Simulation summary

Hf2GeN (P63/mmc), C substituting for N, 1 in 8 by r²SCAN (remark: doubtful) => substitution energy 0.82 eV
HfZrTiSe6 (P312) by r2SCAN+D3(BJ) => energy of mixing from Hf2TiSe6 and Zr2TiSe6 in the P-31m structure 0.248 meV/atom
B11 TiAu (P4/nmm), Li dopant on a Ti site (Li_Ti), 1 out of 16 by r²SCAN => density of states within about 0.4 eV of the Fermi level 0.650 states/eV per atom
In3Al2P3Sb2 (Cm) by HSE => shortest distance between two atoms 2.382 Å